vdW-DF-cx gives KMgSb in P4/nmm (remark: doubtful: it includes the strain energy of another functional's geometry) a formation enthalpy of -0.66 eV atom⁻¹.